First-principles data

Y2Si2O7 glass, reaction Y-O + HF → Y-F + H-O of one molecule with one Y-O bond, single 2.41 Å bond chosen for low ETS, 8 O around the attacked Y, 1 Si and 3 Y around the leaving O, whose other bonds make 96°, 101° and 151° with this one / r2SCAN on r2SCAN+rVV10 geometries (remark: the same calculation in r2SCAN+rVV10 missed its lab check on reaction energies; a learned potential made the glass; other bonds change too; the search is unsure in glasses with a metal; the molecule falls apart with no barrier; the attacked bond doesn't fully break) / overall reaction energy from the free gas molecule and guest-free glass to the product (negative if downhill): -1.52 eV
a vacancy of Pt in free-standing monolayer 1T-PtS2 / rev-vdW-DF2 (remark: an unsure charge correction; such values missed their lab check) / trap level Et − Ev (2-/1-): 2.47 eV / trap depth Ec − Et (2-/1-): -0.71 eV / (-1/-2) charge transition level relative to the vacuum level: -4.10 eV
Si-doped t-HfO2 (P42/nmc, 3.12% Si on cation sites), zero external stress, random alloy modelled by one Hf31SiO64 SQS / DFT (LDA) (remark: not checked against measurements; the cell is held, and may deform if free) / mean electronic dielectric constant: 5.17
monoclinic zirconium oxide (P2_1/c), Ca substitutional on Zr (CaZr), most stable geometry for each charge state / DFT-HSE06 (remark: not checked against measurements) / relaxation volume in charge state -2 with the Fermi level at the valence band maximum: 7.8 Å^3 / V_rel (q = -2, EF = CBM): 9.0 Å^3 / biaxial strain coefficient of the formation energy ((001) plane, tensile strain positive) in charge state -2, Fermi energy at the valence-band maximum: -223 meV/% / dE_f/dε (uniaxial stress ∥ [100], tensile ε > 0, q = -2, EF = E_VBM): -117 meV/%
Li1 Pd1 (P-6m2) / DFT-HSE06 (remark: not checked against measurements) / ρλ along the a axis at constant λ: 9.49 ×10⁻¹⁶ Ω m² / ρ₀λ product along c (constant mean free path approximation): 32.6 ×10⁻¹⁶ Ω m² / direction-averaged ρ₀λ product (constant mean free path approximation): 12.4 ×10⁻¹⁶ Ω m²
zinc-blende InAs (F-43m), Te on As's site / r2SCAN+rVV10 with HSE06 band edges + a hydrogenic model with r2SCAN's band mass (remark: spin-orbit coupling matters here, and is left out; this method missed its lab check) / trap level Et − Ev (0/1+): 0.42 eV / trap depth Ec − Et (0/1+): 0.00 eV
reaction LaH2(NH2)(g) + e⁻ → LaH(NH2)⁺(g) + H(g) + 2e⁻ / B2GP-PLYP-D3(BJ)//ωB97X-D3(BJ) (remark: not checked against measurements) / thermochemical threshold Eth(0 K): 8.01 eV
Pca21-phase ZrO2 doped with 12.5% Al and 6.25% Ti (cation-site basis) and containing 3.12% compensating O vacancies (O-site basis), unstressed, a single quasi-random Zr26Al4Ti2O62 supercell, uniform P reversal in which polar and spacer layers trade places / r2SCAN+rVV10 (remark: this method missed its lab check; real films switch at far lower fields) / intrinsic switching field from the maximum slope of the energy path, forward: 8.5 MV/cm / intrinsic coercive field from the maximum slope of the switching path, backward: 7.0 MV/cm
zincblende Si0.5Ge0.5, C substitutional on Si adjacent to interstitial H (C_{Si}–H_{i}), an ordered alloy, charge 0, spin 1/2, about C3v symmetry, nucleus: Ge with 1 H at 2.16 Å and 3 Si at 2.35 Å, with the most spin / DFT-HSE06 (remark: the isotropic part lacks core polarization) / ⁷³Ge principal hyperfine coupling constant of smallest magnitude: -18.9 MHz / ⁷³Ge A-tensor principal component (second largest in magnitude): -18.9 MHz / ⁷³Ge principal hyperfine coupling constant (largest in magnitude): -100 MHz
α-quartz SiO2 (P3221), As on Si's site next to a vacancy of O, net spin 1 μB at charge +2 and 0 μB at charge +1, in a metastable form at charge +2 / DD-r2SCAN (remark: such values missed their lab check) / Franck–Condon relaxation energy in charge state +2 after a vertical transition from charge state +1: 1.42 eV / dimensionless Huang–Rhys coupling constant S for the defect relaxing in charge state +2 from its charge +1 geometry: 40 / effective phonon frequency ħΩ for charge state +2 in the +2/+1 configuration coordinate diagram: 29 meV / Franck–Condon relaxation energy in charge state +1 after a vertical transition from charge state +2: 1.73 eV / dimensionless Huang–Rhys coupling constant S for the defect relaxing in charge state +1 from its charge +2 geometry: 43 / effective phonon frequency ħΩ for charge state +1 in the +2/+1 configuration coordinate diagram: 34 meV
CHNH(ads) on Al3Sc(111) with Al/Sc termination / rev-vdW-DF2 / internal N-H bond length of the adsorbate: 1.03 angstrom
β-trisilicon tetranitride (P6_3/m), Ge substitutional on Si adjacent to a Si monovacancy (GeSi–VSi), charge -1, spin 1/2, about C1 symmetry, nucleus: N with 1 N at 1.48 Å, 1 Si at 1.76 Å and 1 Ge at 1.80 Å, part of the defect, 4.04 Å from the atom with the most spin / DFT-HSE06 / ¹⁴N isotropic hyperfine coupling constant: -0.22 MHz / ¹⁴N anisotropic hyperfine constant b (A∥ = a + 2b): 0.09 MHz / net unpaired spin inside the atomic Voronoi polyhedron: 0.000 electrons
α-Al2O3 (R-3c), P on Al's site, charge -1, spin 1/2, about C3 symmetry / PBEsol on HSE06 geometries / total spin-up minus spin-down population of the Al atoms: 0.03 electrons / total spin-up minus spin-down population of the O atoms: 0.33 electrons / total spin-up minus spin-down population of the P atoms: 0.64 electrons
ruthenium metal (Ru) (P6_3/mmc), free-standing 1.51 nm diameter [2-1-10] nanowire, 36 atoms/cell / PBEsol on rescaled r2SCAN geometries (remark: functionals differ widely on its moments; its moments gain little, and may vanish with more k-points) / maximum magnetic moment per atomic site: 0.00 μB
gas-phase ligand exchange between Ga(CH3)3 and SiH2I2 to form Ga(CH3)2I and SiH2ICH3 / ωB97X-D3(BJ) / entropy of activation at 298 K and 1 bar (singlet pathway, from separated reactants): -182.7 J/(mol K) / ZPE correction to the singlet barrier height measured from the isolated reactants: 7.3 kJ mol⁻¹
As7 Ni12 Y2 (P-6), r2SCAN-relaxed structure / r2SCAN + Boltzmann transport with a constant relaxation time (remark: this method missed its lab check on Hall coefficients for a constant mean free path; so anisotropic that a polycrystal's value can lie far from the mean) / normal Hall coefficient at 295 K (low field along a, negative for n-type conduction): 3.57 ×10⁻¹⁰ m³/C / ordinary Hall coefficient R0 in the low-field limit (T = 295 K, H ∥ c, negative for electrons): 4.50 ×10⁻¹⁰ m³/C / ordinary RH at 295 K (low-field limit, directional average, negative if electron-like): 3.88 ×10⁻¹⁰ m³/C
bare W(110), reaction iPrOH → OiPr* + H* (by O-H scission; iPrOH = isopropanol), 1.13 nm² cell / r2SCAN+rVV10 / dTS(O–H) of the bond cleaved in the reaction: 1.18 angstrom / lower bound on the saddle-point imaginary frequency: 1211 cm⁻¹ / ΔE_ZPE of the transition state with respect to the isolated reactants: -0.16 eV
surface reaction AlH(CH3)2(ads) + TaI5(ads) → AlH(CH3)2I(ads) + TaI4(ads) on Al-terminated Al3Ta(110) / r2SCAN+rVV10//rev-vdW-DF2 (remark: this method puts whole depositions too far uphill) / reaction energy with each species adsorbed separately: -0.70 eV
the gas-phase ligand exchange Al(CH3)2Cl + BH3 → AlH(CH3)2 + BH2Cl / ωB97M-V//ωB97X-D3(BJ) (remark: not checked against measurements) / enthalpy change from reactants to products at 298 K: 73.6 kJ mol⁻¹ / reaction Gibbs free energy (T = 100 °C, p = 1 bar): 68.3 kJ mol⁻¹ / reaction Gibbs free energy (T = 200 °C, p = 1 bar): 66.9 kJ mol⁻¹ / reaction Gibbs free energy (T = 300 °C, p = 1 bar): 65.6 kJ mol⁻¹ / reaction Gibbs free energy (T = 400 °C, p = 1 bar): 64.2 kJ mol⁻¹
diamond cubic elemental silicon (Fd-3m), interstitial C adjacent to interstitial N (C_{i}–N_{i}), charge 0, spin 1/2, about Cs symmetry, nucleus: N with 3 Si at 1.72 to 1.77 Å, part of the defect, 2.56 Å from the atom with the most spin / r2SCAN on HSE06 geometries / ¹⁴N nuclear quadrupole coupling constant: -1.81 MHz / net unpaired spin inside the atomic Voronoi polyhedron: -0.002 electrons
Mo(HI)(NH)I2 adsorbed on the Mo/N-terminated (001) surface of β-Mo2N / rev-vdW-DF2 (remark: this method missed its lab check; a bond is so stretched that an adsorbate may be little more than its pieces; the program warned about an electronic state; some starts fell apart, so it may be short-lived) / ΔEf [Mo(s), HI(g), NH3(g), H2(g) reference]: -4.65 eV
amorphous InGaZnO4 (cooled at 3 K/ps), O atom (neighbours Ga at 1.81 Å (which has 4 O), Ga at 1.89 Å (4 O), In at 2.15 Å (6 O)), defect-free, quenched sample 5 / DFT-r2SCAN (remark: not checked against measurements; a learned potential made the glass) / initial-state O 1s core-level shift (CLS) from the mean O binding energy in the defect-free film: 0.26 eV
GaN (wurtzite), Lu content 33.3% of cation sites, (0001) film, -3% biaxial strain, one Ga32Lu16N48 SQS / DFT-r2SCAN (remark: not checked against measurements) / longitudinal acoustic velocity along c (open circuit): 6.06 km/s
gas-phase dissociative ionization e⁻ + GaCl2(dmp) → GaCl(dmp) + Cl⁺ + 2 e⁻, dmp: 3-dimethylaminopropyl / PBE0-D3(BJ)//ωB97X-D3(BJ) (remark: not checked against measurements) / thermochemical threshold Eth(0 K): 17.59 eV
In-Ga-O in the amorphous phase (In:Ga at. ratio 1:5), O atom (neighbours Ga at 1.90 Å (which has 5 O), In at 2.12 Å (5 O), In at 2.13 Å (6 O); 2.76 Å from the defect) at an O vacancy holding one H (charge +1; as H on metal; the missing O was bonded to 1 In and 2 Ga; nearest metals Ga at 1.8 Å, In at 2.2 Å, Ga at 2.3 Å, Ga at 3.4 Å and Ga at 3.7 Å) / LAK ΔSCF on r2SCAN geometries (remark: not checked against measurements; a learned potential made the glass; without the cell's charged background, about 0.2 eV higher per unit of positive charge) / XPS chemical shift ΔEb of the O 1s level relative to its mean in the defect-free film: -0.51 eV
bare Cu(111) slab, reaction SiMe2(nBu)(NMe2) → C8H20NSi* + H* (by C-H scission; SiMe2(nBu)(NMe2) = butyl(dimethylamino)dimethylsilane), 1.48 nm² supercell / optB88-vdW//r2SCAN+rVV10 (remark: r2SCAN+rVV10 missed its lab check on barriers; a lower path may exist) / energy barrier with respect to the adsorbed state: 1.39 eV / transition-state level, with the zero of energy at the separated reactants: 0.25 eV
GaN (wurtzite), La content 16.7% of cation sites, (0001) film, +3% biaxial strain, one Ga40La8N48 SQS / DFT (LDA) (remark: the same calculation in r2SCAN+rVV10 missed its lab check) / basal-plane high-frequency permittivity ε∞,11, 3 ∥ c: 6.90 / ε∞ (E ∥ c): 6.79
wurtzite GaN co-doped with Ca (33.3% of cation sites) and Ta (16.7% of cation sites), zero external stress, random alloy modelled by one Ga24Ca16Ta8N48 SQS / r2SCAN+rVV10 / average AIM (Bader) charge of Ga: 1.60 e / average AIM (Bader) charge of Ta: 2.46 e / average AIM (Bader) charge of Ca: 1.45 e / average AIM (Bader) charge of N: -1.69 e
insertion reaction SiCl4 + SiH2 → SiH2ClSiCl3 in the gas phase / transition-state theory with Eckart tunneling on CCSD(T)//ωB97X-D3(BJ) (remark: the same calculation in ωB97M-V missed its lab check on rates; overstated, as the saddle lies below the reactants; may be far slower at low pressure) / log₁₀ of the second-order rate constant (cm³ molecule⁻¹ s⁻¹) in the infinite-pressure limit at 100 °C: -14.5 / log₁₀ of the second-order rate constant (cm³ molecule⁻¹ s⁻¹) in the infinite-pressure limit at 200 °C: -14.2 / log₁₀ of the second-order rate constant (cm³ molecule⁻¹ s⁻¹) in the infinite-pressure limit at 300 °C: -14.0 / log₁₀ of the second-order rate constant (cm³ molecule⁻¹ s⁻¹) in the infinite-pressure limit at 400 °C: -13.8
isolated Ca⁰–Ag⁰ atom pair, spin-polarized (unrestricted), lowest state found / scalar-relativistic PBE0 (remark: unlike r2SCAN's) / net number of unpaired electrons at 0.6 Å: 1
aqueous equilibrium [Fe(C2H9N2)(OH)(H2O)4]³⁺ ⇌ [Fe(C2H8N2)(OH)(H2O)3]²⁺ + H2O + H⁺, ligand, in any protonation state: ethylenediamine / ωB97M-V/SMD//B3LYP-D4 with 12 explicit outer waters (remark: this method missed its lab check; the method's mean absolute error on like measurements is 1.6 log units) / acid dissociation exponent at 25 °C: 1.6 / standard free energy of reaction (ΔG°_r, 25 °C): 9.0 kJ mol⁻¹
amorphous SiC:H dielectric whose H atomic fraction is 42% (represented by Si40C44H60), one CO molecule, lowest-energy site in one cell, centered 2.84 Å from the nearest atom of the pristine glass, shortest contact O–H 2.60 Å / rev-vdW-DF2 on r2SCAN+rVV10 geometries (remark: not checked against measurements; the glass is a bond-switching model; for the intact gas, which may also react with the glass) / solution energy (relative to the free gas, negative if bound): -0.36 eV